At the r²SCAN level, calcium nitride hydride (space group #227) shows a static dielectric constant of 16.
According to r2SCAN+U and HSE06, Co₂TeO₃ (space group #15) has a static dielectric constant of 15.